Simulation summary

Calculations on ordered Mg0.5Cd0.5SnP2 [I-4, No. 82] with r²SCAN+D3(BJ)-ATM yield a formation energy of -0.3 eV per atom. With DFT (PBEsol), we obtain for InSnSb [F-43m, No. 216] (lattice fixed to that of InSnBi) a calculated band gap of 0.0 eV. Calculations on K2AgI2Br [Immm, No. 71] with r2SCAN meta-GGA (remark: without LO-TO splitting) yield a highest phonon wavenumber at q = 0 (without LO–TO splitting) of 135 cm^-1. Calculations on Pb6HgSTe6 [R3m, No. 160] with HSE06 hybrid DFT yield a calculated band gap of 0.7 eV. With DFT (PBEsol), we obtain for PdAu2In [Fm-3m] a DOS near E_F (about ±0.2 eV) of 0.329 states/eV per atom, a Fermi-surface average of v_F of 11.55 10⁵ m/s and a relative energy E_rel (reference: P4/mmm structure) of 66.53 meV per atom. With DFT-LDA, we obtain for cadmium silicon arsenide [P-4m2, No. 115] an atomic volume of 23 Å^3/atom. With DFT (PBEsol), we obtain for NaMgSb [P4/nmm] a mean phonon thermal conductivity κ_ph at a temperature of 300 K of 2.344 W/(m·K), a phonon thermal conductivity κ_ph in the plane normal to c at room temperature of 2.727 W/(m·K), a phonon thermal conductivity along the c-axis at room temperature of 1.578 W/(m·K) and an average lattice thermal conductivity of the isotopically pure crystal at room temperature of 2.409 W/(m·K). Calculations on ordered Hg0.8Cd0.2Se0.2Te0.8 [R3m, No. 160] with r2SCAN meta-GGA yield a unit-cell parameter a of 4.598 Å, a lattice constant c of 56.12 Å, a crystallographic density D_x of 7.293 g/cm^3, an average nearest-neighbor distance of 2.792 Å, a min. Te–1NN distance of 2.826 Å and a maximum distance from Te to its first-shell neighbors of 2.852 Å. With rVV10, we obtain for molybdenum dinitride [P-6m2, No. 187] ((0001) plane strained biaxially by -3%, remaining dimensions unchanged) a calculated band gap of 0.9 eV. With DFT (PBEsol), we obtain for Y6NbO12 [R-3, No. 148] (remark: without LO-TO splitting) a highest phonon wavenumber at q = 0 (without LO–TO splitting) of 724 cm^-1. With HSE06 hybrid DFT, we obtain for MoBr6 [R-3, No. 148] a calculated band gap of 0.8 eV. Calculations on Cd2HgSSe2 [P3m1, No. 156] with r2SCAN meta-GGA yield a minimum optical phonon frequency ω_min at the Γ point (imaginary modes negative) of 22.96 cm^-1. With DFT (PBEsol), we obtain for zinc-blende mercury telluride (under uniaxial strain of +1% in the [111] direction) a mean phonon thermal conductivity κ_ph at a temperature of 300 K of 2.206 W/(m·K), a phonon thermal conductivity κ_ph in the plane normal to c at room temperature of 2.189 W/(m·K), a phonon thermal conductivity along the c-axis at room temperature of 2.240 W/(m·K) and an average lattice thermal conductivity of the isotopically pure crystal at room temperature of 2.216 W/(m·K). As measured, HgTe (F-43m) has a thermal conductivity of 2 W/(m K) (298 K, undoped). As measured, unstrained HgTe (F-43m) has a thermal conductivity of 0.02 W/(cm K). With r2SCAN meta-GGA, we obtain for Hg3ZnTe4 [Amm2] (at 2 GPa) a unit-cell parameter a of 4.499 Å, a lattice constant b of 9.014 Å, a lattice constant c of 12.72 Å, a crystallographic density D_x of 7.581 g/cm^3, an average nearest-neighbor distance of 2.713 Å and a min. Hg–1NN distance of 2.777 Å. Calculations on SrBa3S4 [R-3m] with r2SCAN meta-GGA yield a direction-averaged hole mass m_h (harmonic mean) of 0.617 m₀. With DFT (PBEsol), we obtain for Ta2TiCo9 [P-3m1] (+3% biaxial strain in the (0001) plane, other dimensions held) a calculated band gap of 0.0 eV. Calculations on RbMgBi [P4/nmm, No. 129] with r2SCAN meta-GGA (remark: doubtful) yield a direction-averaged hole mass m_h (harmonic mean) of 0.448 m₀. With PET-OMAD-S (machine-learned potential), we obtain for Au2GeSb [R-3m] (remark: doubtful: it relaxed to a cell whose proportions differ from the given one's by over 8%) a minimum optical phonon frequency ω_min at the Γ point (imaginary modes negative) of 77.41 cm^-1. With TPSS, we obtain for ordered Hf0.5Ti0.5Te2 [I-4m2, No. 119] a DOS near E_F (about ±0.4 eV) of 0.601 states/eV per atom. With r2SCAN meta-GGA, we obtain for SrPdZn4 [P-6m2, No. 187] a crystallographic density D_x of 6.890 g/cm^3, an average nearest-neighbor distance of 2.728 Å, a unit-cell parameter a of 5.460 Å, a lattice constant c of 4.253 Å and a mean radius of the first coordination shell around the zinc site of 2.681 Å. Calculations on KBa2SbO [P4/mmm, No. 123] with MS1 yield an atomic volume of 31 Å^3/atom. With HSEsol, we obtain for Mo3Ru2Ni [P-6m2, No. 187] a calculated band gap of 0.0 eV. Calculations on NiCu3 [Pm-3m, No. 221] (lattice fixed to that of NiPt3) with MACE-MPA-0 (machine-learned potential) (remark: without LO-TO splitting) yield a highest phonon wavenumber at q = 0 (without LO–TO splitting) of 131 cm^-1. With HSE06 hybrid DFT, we obtain for CuAgZn2 [Fm-3m] a bulk modulus of 101 GPa.